DFT results

Calculations on the reaction MoO2Cl2 → MoO2Cl* + Cl* on clean TiC(100) (1.21 nm² cell) with r2SCAN+rVV10 (remark: this method missed its lab check on barriers; the saddle may be that of another motion) yield a reaction barrier from the adsorbed state of 1.15 eV and an apparent activation energy relative to the separated reactants of -2.47 eV.